compound & space group & system & method & remark & m$_{e}$* [m0] & measured \\
\hline
rock-salt calcium telluride & - & - & SCAN & - & 0.36 & - \\
w-BN & P63mc & - & WC & - & 0.41 & - \\
GaP (gallium phosphide) & - & biaxially strained by +0.8% in the (001) plane & PBEsol & - & 0.31 & unstrained GaP (F-43m): electron mass = 0.34 m_e (minimum on [100] axis, liquid-helium temperature) \\
HfNiGe & F$\bar{4}$3m & -3.6% (001) biaxial strain, out-of-plane dimension fixed & PBEsol & doubtful & 0.62 & - \\
half-Heusler ScNiSb & - & biaxially strained by +1% in the (111) plane & rSCAN & doubtful: the gap is so narrow that the bands may be inverted & 0.82 & - \\
AlN (aluminum nitride) & - & biaxially strained by -2.25% in the (0001) plane & PBEsol & - & 0.31 & - \\
scheelite strontium tungstate & - & - & PBE & - & 2.64 & - \\
InB$_{3}$N$_{4}$ & P$\bar{4}$3m & biaxially strained by +0.75% in the (001) plane & PBEsol+D3 & - & 0.91 & - \\